CsThCuPo3 (Cmcm)
functional: r2SCAN+rVV10
E_form: -0.9 eV per atom

Sr5Rh6Ga6 (Im-3m)
functional: DFT (r2SCAN)
modulus of elasticity in shear: 31 GPa
E-modulus: 82 GPa

BaMgIn (P4/nmm)
functional: DFT (r2SCAN)
E_form: -0.4 eV per atom

CsNbN2 (I-42d)
functional: DFT (r2SCAN)
total magnetic moment per atom: 0.0 μB/atom

HfZr2O6 (P21/c)
functional: DFT (r2SCAN)
total magnetic moment per atom: 0.0 μB/atom

Hf8C5 (R-3m)
functional: DFT (r2SCAN)
mean atomic volume: 15 Å3/atom

Hf2Ta4Rh7Sb7 (P1), (-1 1 1) facet
functional: DFT (r2SCAN)
remark: may be polar
E_surf: 1.8 J m-2

Mg3Cu2 (P4132)
functional: DFT (r2SCAN)
mean atomic volume: 16 Å3/atom

PtTe (P63/mmc), (10-10) facet
functional: DFT (r2SCAN)
work function φ: 4.8 eV

Zr10NiSnSb4 (I422)
functional: DFT (r2SCAN)
remark: the magnetic order is undecided
total magnetic moment per atom: 0.0 μB/atom

Ta5S8 (C2/m)
functional: r2SCAN+rVV10
density: 8.26 g/cc
energy relative to competing phases: 35 meV atom⁻¹
cohesive energy of the solid: 6.32 eV per atom
density of states at the Fermi level: 0.19 per eV per atom

Cu3TaSe2S2 (Pmn21), (1 1 0) facet
functional: DFT (r2SCAN)
E_surf: 0.2 J m-2

Y7TiGeW7O32 (P1)
functional: r2SCAN+U
bulk modulus K: 140 GPa

MnIrTe4 (P-3m1)
functional: DFT (PBEsol)
modulus of elasticity in shear: 24 GPa
E-modulus: 62 GPa

Y(O2)(OH)·3H2O (P21/m), (0 0 1) facet
functional: r2SCAN+rVV10
remark: about 1.0 eV more on a face of like energy
ionization potential (semilocal DFT): 5.57 eV
χ (semilocal DFT): 1.26 eV

Mg2Ni2Ta2O9 (P-3c1)
functional: r2SCANh
theoretical Eg^dir: 4.55 eV
theoretical band gap including spin-orbit coupling: 4.49 eV
density: 7.04 g/cc
energy relative to competing phases: 19 meV atom⁻¹

Na2Sr2CaSnO6 (Fddd)
functional: hybrid DFT (HSE06)
theoretical Eg^dir: 4.31 eV
theoretical band gap including spin-orbit coupling: 4.31 eV

Li6Ti12Cu2B32Br (R-3m)
functional: DFT (r2SCAN)
density: 3.62 g/cc
cohesive energy of the solid: 5.99 eV per atom
density of states at the Fermi level: 0.115 per eV per atom

PmCd2F7 (I4/m)
functional: r2SCAN+rVV10
mean atomic volume: 13 Å3/atom

Mg5Pd4Sb4 (P-43m)
functional: DFT (r2SCAN)
E_form: -0.6 eV per atom

NaSrP (F-43m)
functional: DFT (r2SCAN)
total magnetic moment per atom: 0.0 μB/atom

PtGa (P63/mmc)
functional: DFT (r2SCAN)
total magnetic moment per atom: 0.0 μB/atom

TaMo2N4 (Pmma)
functional: DFT (r2SCAN)
theoretical energy band gap: 0.0 eV

Lu2Hf2O7 (C2/m)
functional: DD-r2SCANH with spin-orbit coupling
lowest direct band-to-band transition energy minus band gap in DD-r2SCANH: 0.20 eV

NaPdIn2Pb2 (Cmcm), H(i)
functional: DFT (r2SCAN)
binding energy of an extra hydrogen atom to the host lattice: -0.26 eV
relaxation volume of one H interstitial: 3.2 Å3
ΔM_tot of the cell on adding one H atom: 0.00 μ_B

BaSrLaIn5As6 (P3m1)
functional: r2SCAN+rVV10
E_form: -0.9 eV per atom

MoSi7Se8S7F (P1)
functional: r2SCAN+rVV10
density: 3.30 g/cc
energy relative to competing phases: 132 meV atom⁻¹
cohesive energy of the solid: 4.14 eV per atom

lanthanum oxysulphate (C2/c), (2 0 -1) facet, against: GaN
functional: HSE06, as a correction to r2SCAN
remark: about 0.7 eV more on a face of like energy
ionization energy (HSE06): 7.29 eV
HSE06 electron affinity: 0.41 eV

Ba4O3 (R-3m)
functional: r2SCAN+rVV10
E_form: -2.4 eV per atom

WRe3ON7H4 (Pmc21)
functional: r2SCAN+rVV10
mean atomic volume: 9 Å3/atom

Cu6Cd6Al5GeS18 (Pm)
functional: HSEsol
theoretical energy band gap: 0.7 eV

HfZr2Se2 (I4/mmm)
functional: r2SCAN+rVV10
modulus of elasticity in shear: 51 GPa
E-modulus: 124 GPa